LiBa2Sr2B3N6 (Fmmm) by TPSS (remark: doubtful: it includes the strain energy of another functional's geometry) => enthalpy of mixing ΔH_mix from the Im-3m end members LiSr4B3N6 and LiBa4B3N6 -1.546 meV per atom